DFT results

compound; case; theory; remark; carbon 1s ionisation energy referred to the adsorbate-free surface's vacuum level after calibration against a single measured line [eV]
amorphous SiO2 bearing 4.1 OH groups per square nanometer; "C atom (in C6H16NSi; bonded to 2 H, N and C; one of 2 alike) of the adsorbed product of the step O-H* + SiMe3(NEt2) → O-SiMe2(NEt2)* + CH4, surface coverage 0.69 nm⁻²"; HSE06 ΔSCF on r²SCAN+rVV10 geometries; "its lab check passed, but had no case like this; one small patch, and a learned potential made the glass; the surface is metastable, as it has a lower form; the product may have lower forms"; 291.11